{"formula": "NbPtTl", "sg": "F-43m", "xc": "HSE06 hybrid DFT", "remark": "doubtful: it includes the strain energy of another functional's geometry", "formation energy per atom [eV/atom]": -0.26}
{"formula": "Ca2BiSbO6", "sg": "R-3", "case": "at 2 GPa", "xc": "DFT (PBEsol)", "εs": 22.1}
{"formula": "ordered Ga0.2Al0.8N", "sg": "Immm", "xc": "DFT (PBEsol)", "remark": "without LO-TO splitting", "highest Γ-point phonon frequency [cm-1]": 770}
{"formula": "SrLaAg2Pb2", "sg": "P-3m1", "xc": "DFT (PBEsol)", "near-Fermi-level density of states (DOS, window half-width ≈ 0.2 eV) [states/eV per atom]": 0.440, "Voigt–Reuss–Hill shear modulus [GPa]": 26.54, "Young's modulus (Voigt–Reuss–Hill average) [GPa]": 66.50, "stiffness matrix element C11 [GPa]": 105.0, "stiffness matrix element C12 [GPa]": 28.94, "stiffness matrix element C13 [GPa]": 27.45}
{"formula": "CsYS2", "sg": "R-3m", "xc": "DFT (PBEsol)", "computed VBM–CBM gap [eV]": 1.98}
{"formula": "YMoN3", "sg": "Ama2", "case": "-0.75% (010) biaxial strain", "xc": "r2SCAN meta-GGA", "remark": "without LO-TO splitting", "highest Γ-point phonon frequency [cm-1]": 935}
{"formula": "Be3HgS3Se", "sg": "P3m1", "xc": "B3LYP", "average volume per atom [Å³ per atom]": 18.2}
{"formula": "Cu2CrScO4", "sg": "P2/m", "case": "lattice fixed to that of Cu2CrGaO4", "xc": "HSE06 hybrid DFT", "maximum atom-resolved spin moment [Bohr magnetons]": 2.852}
{"formula": "LiMgZrAu", "sg": "F-43m", "xc": "WC", "remark": "doubtful: the gap is so narrow that the bands may be inverted", "harmonic average of the effective mass of holes over crystal directions [m_e]": 0.214}
{"formula": "FrLiHgS2", "sg": "I-4m2", "xc": "DFT (PBEsol)", "remark": "doubtful", "direction-averaged optical dielectric constant": 5.967, "directionally averaged long-wavelength refractive index": 2.443}
{"formula": "LaAuS2", "sg": "Pnnm", "xc": "SevenNet-l3i5 (machine-learned potential)", "lowest zone-center optical phonon frequency (negative if imaginary) [cm-1]": 10.16}
{"formula": "In5P2As3", "sg": "Cm", "xc": "r2SCAN meta-GGA", "formation energy per atom [eV/atom]": -0.38}
{"formula": "Ag2CdGeS2Te2", "sg": "Fmm2", "xc": "HISS", "average volume per atom [Å³ per atom]": 27.2}
{"formula": "CdZn3S4", "sg": "P-43m", "xc": "DFT (PBEsol)", "average volume per atom [Å³ per atom]": 20.5}
{"formula": "Ni2Ge (dinickel germanide)", "sg": "P63/mmc", "case": "+2% (0001) biaxial strain", "xc": "DFT-LDA", "lowest zone-center optical phonon frequency (negative if imaginary) [cm-1]": 78.44}
{"formula": "HgPtCl6", "sg": "C2/m", "case": "+3% uniaxial strain along [001]", "xc": "MACE-MPA-0+D3(BJ) (machine-learned potential)", "remark": "without LO-TO splitting", "highest Γ-point phonon frequency [cm-1]": 331}